DFT results

HSE06 predicts that a Si vacancy near the interface of nitrided SiO2 on the polar faces of 4H-SiC (6.4 Å into the 4H-SiC from interface 2, the C face, (000-1), of 4H-SiC against nitrided SiO2, at a site bonded to 4 C) (remark: one site in one model; the defect moves or rebonds away from this site) has a total spin magnetic moment (q = +2) of 0.00 μB and a nearest C–C spacing across the vacancy for q = +2 of 1.51 Å. HSE06 gives a Si vacancy near the interface of a HfO2/SiO2 stack on Si(110) (2.7 Å into the Si from interface 4, the lower (110) face of Si against SiO2, at a site bonded to 4 Si) (remark: one site in one model) a total spin magnetic moment (q = 0) of 0.00 μB, a nearest Si–Si spacing across the vacancy for q = 0 of 2.63 Å and a largest local magnetic moment by Hirshfeld analysis, on Si, charge state 0 of 0.23 μB.